formula  symmetry  system  method  result
AgBiSTe  P4/nmm  (100)-oriented surface, t_film = 4.7 Å  r²SCAN  mean nearest-neighbour (NN) spacing 2.633 Å; z_max − z_min of the slab's atomic positions 3.009 Å; separation of the closest pair of atoms 2.511 Å
Cu2Sn3  -  thin film exposing the (0001) face, ca. 8 Å thick, outermost copper exchanged for nickel  PBEsol  mean nearest-neighbour (NN) spacing 2.501 Å; out-of-plane distance between the outermost atoms 7.108 Å; substituent–host nearest-neighbor distance in the film 2.340 Å
InAl2P2As  Cm  (010)-oriented surface, t_film = 6.0 Å  HSE06  mean nearest-neighbour (NN) spacing 2.386 Å; z_max − z_min of the slab's atomic positions 4.491 Å; separation of the closest pair of atoms 2.312 Å
In2Te3  P1  sheet, 1 layer  rVV10  mean nearest-neighbour (NN) spacing 2.854 Å; out-of-plane distance between the outermost atoms 7.343 Å; lattice constant a 4.390 Å; lattice constant b 4.404 Å
PdTl2  I4/mcm  (101)-oriented surface, t_film = 4.4 Å  r²SCAN  mean nearest-neighbour (NN) spacing 2.819 Å; z_max − z_min of the slab's atomic positions 3.585 Å; separation of the closest pair of atoms 2.804 Å
CaO2  Immm  (001) surface, 6.8 Å film  HSE06  mean nearest-neighbour (NN) spacing 1.763 Å; z_max − z_min of the slab's atomic positions 4.586 Å; separation of the closest pair of atoms 1.464 Å
Mn2ZnC  R3m  (11-20) surface, 8.4 Å film  PBEsol  mean nearest-neighbour (NN) spacing 2.051 Å; z_max − z_min of the slab's atomic positions 7.044 Å; separation of the closest pair of atoms 1.847 Å
Sr2GeNAs  P21/m  (010) surface, 5.9 Å film  HSE06  mean nearest-neighbour (NN) spacing 2.285 Å; z_max − z_min of the slab's atomic positions 5.053 Å; separation of the closest pair of atoms 1.731 Å